First-principles data

crystal, symmetry, functional, 46 component of the elastic stiffness tensor in Voigt notation [GPa]
CsRbCO₃, "C2/c, no. 15", r2SCAN, -1.5